Computed values

## orthorhombic Y3Pt4Ge4 (yttrium platinum germanide) (space group Immm)
r²SCAN results
remark: metallic, and in good metals electrons carry most of the heat
Pugh's ratio B/G: 1.95
longitudinal wave speed cL: 4.70 km s⁻¹
transverse elastic wave velocity vt: 2.59 km s⁻¹
mean sound speed: 2.89 km s⁻¹
characteristic Debye temperature Θ: 325 K
minimum lattice thermal conductivity: 0.78 W/m-K